DFT results

Q: What does PBE0-D3(BJ)//ωB97X-D3(BJ) give for the gas-phase EI fragmentation ClNO₂ + e⁻ → [NO₂]⁺ + Cl + 2e⁻ (remark: not checked against measurements)?
A: The minimum energy thermochemically required for the reaction at 0 K is 11.19 eV.

Q: What does r2SCAN-D4//ωB97X-D3(BJ) give for the gas-phase dissociative ionization e⁻ + ZrCl(NMe2) → ZrCl⁺ + NMe2 + 2 e⁻ (remark: not checked against measurements; a ground state's spin is unsure)?
A: The minimum energy thermochemically required for the reaction at 0 K is 10.50 eV.